Simulation summary

We ran HSE06 on As replacing Al in wurtzite aluminum nitride (charge +1, spin 1/2, about Cs symmetry, nucleus: Al with 4 N at 1.88 to 1.90 Å, 4.68 Å from the atom with the most spin, mean of 2 alike) (remark: this charge is never the stable one) and found that its aluminum-27 nuclear quadrupole coupling eQV_zz/h is 1.94 MHz, its quadrupolar asymmetry parameter η_Q is 0.17, its integrated spin magnetization in the atom's Voronoi volume is 0.002 electrons, its s-orbital spin population in the atom's PAW sphere is 0.001 electrons and its net p-electron spin within the atom's projector augmented-wave sphere is 0.001 electrons. When N on O's site in α-Al2O3 (space group R-3c) (charge +2, spin 1/2, about C1 symmetry, nucleus: Al with 6 O at 1.84 to 2.04 Å, 2.88 Å from the atom with the most spin) is calculated with HSE06, the aluminum-27 nuclear quadrupole coupling eQV_zz/h is 6.28 MHz, the quadrupolar asymmetry parameter η_Q is 0.44, the integrated spin magnetization in the atom's Voronoi volume is 0.008 electrons, the s-orbital spin population in the atom's PAW sphere is 0.002 electrons, the net p-electron spin within the atom's projector augmented-wave sphere is 0.003 electrons and the atomic d spin population ρ_d (PAW sphere) is 0.002 electrons.